DFT results

| Formula | Space group | Method | Remark | Energy of mixing from Na2InSbI6 and Na2InSbBr6 in the R3 structure [meV/atom] |
|---|---|---|---|---|
| Na2InSbIBr5 | P1 | DFT-HSE06 | doubtful: it includes the strain energy of another functional's geometry | 5.742 |
| Na2InSbI5Br | P1 | MS2 | doubtful: it includes the strain energy of another functional's geometry | 4.528 |
| Na2InSbI3Br3 | P1 | MS2 | doubtful: it includes the strain energy of another functional's geometry | 11.02 |